Calculated properties

When Bi1 S1 Sc4 Se1 Te1 [P2/m, No. 10] is calculated with DFT-PBEsol, the atomic volume is 22 Å3/atom.

We ran r²SCAN+D3(BJ) on F6 N1 Nb1 O2 [C2/m, No. 12] (remark: doubtful) and found that its atomic volume is 13 Å3/atom.

When B1 Ga2 In3 Sb6 [P3m1, No. 156] is calculated with DFT-PBEsol, the atomic volume is 30 Å3/atom.

We ran PET-OMat-S (machine-learned potential) on YAu5Al2 [I4/mmm] and found that its atomic volume is 18 Å3/atom.